DFT results

YSe3O9 in Cc
functional: r2SCAN
saturation magnetisation μ_0M_s: 0.050 T